HSE gives ordered Hf₁.₅Zr₀.₅N₂O in Amm2 a mean distance from Hf to its 5 nearest neighbours of 2.092 Å.

GGA-PBEsol gives B4 Hf1 N4 Sn7 in Cm a mean distance from Hf to its 5 nearest neighbours of 2.215 Å and a mean distance from Sn to its 5 nearest neighbours of 2.656 Å.

r²SCAN predicts that C3 Hf6 O2 in C2/m has a mean distance from Hf to its 5 nearest neighbours of 2.284 Å.